We ran r2SCAN on WTi2Mo2C5 [R3m, rhombohedral] and found that its unit-cell edge length a is 3.065 angstrom, its lattice parameter c is 37.94 angstrom, its ρ_calc is 8.577 g/cm³ and its mean nearest-neighbour (NN) spacing is 2.167 angstrom.
We ran LDA on Ba2CuOsO6 [I4/m, tetragonal] and found that its net spin moment is 0.07 μ_B/atom.
When Bi2Ge2S7 [C2/m, monoclinic] is calculated with PBEsol, the formation energy is -0.18 eV per atom.
When Mg5RhCu [P4/mmm, tetragonal] is calculated with r²SCAN+SOC, the cell volume per atom is 18.9 Å^3/atom.
When Cs2CrBr6 [Fm-3m, cubic] (+3% uniaxial strain along [110], other dimensions held) is calculated with optB88-vdW, the near-Fermi-level density of states (DOS, window half-width ≈ 0.2 eV) is 1.278 states/eV per atom, the electron spin polarization in an energy window around EF is 59.40 %, the max. atomic spin moment ms is 2.517 Bohr magnetons, the E_strained − E_unstrained is 3.197 meV atom⁻¹ and the applied uniaxial stress (σ > 0 for tension) is 0.918 GPa.
We ran DD-RSH-CAM on C12H28NiP2Se4 [P21/c, monoclinic] and found that its calculated minimum direct band gap is 5.780 eV.
We ran HSE06 on ordered BaSi0.25Ge0.75 [Cm, monoclinic] and found that its calculated band gap is 0.00 eV.
When Cr2TaZrC4 [P2/m] is calculated with r²SCAN+rVV10 (remark: not the ground state), the cell volume per atom is 10.5 Å^3/atom.
When MgBe3Se4 [P-43m, cubic] (-3% biaxial strain in the (001) plane) is calculated with PBEsol, the conduction-band effective mass is 0.42 m_e.
When Co2Cu3NiAl6 [Pm, monoclinic] is calculated with PET-OMat-S (machine-learned potential), the cell volume per atom is 12.5 Å^3/atom.
We ran r2SCAN on Ir3Fe3Pd [Cmcm, orthorhombic] (on the lattice of Ir3Fe3Ni) and found that its mean nearest-neighbour (NN) spacing is 2.522 angstrom and its average Pd-site bond length (12 nearest neighbors) is 2.636 angstrom.
We ran GFN1-xTB (tight binding) on NbWSe4 [Cm, monoclinic] and found that its calculated band gap is 0.00 eV.
We ran SCAN on YFe2Sn2 [I4/mmm, tetragonal] (on the lattice of YPd2Sn2) and found that its net spin moment is 1.10 μ_B/atom.
We ran SCAN on TiNbRu3Al3 [Pmm2] (remark: doubtful: it includes the strain energy of another functional's geometry) and found that its formation energy is -0.51 eV per atom.
When YGaSiGe [P4/mmm, tetragonal] is calculated with HSE06, the calculated band gap is 0.00 eV.
We ran HSE06 on inverse spinel Mg2TiO4 [Imma] (+3% biaxial strain in the (010) plane) and found that its calculated minimum direct band gap is 4.006 eV.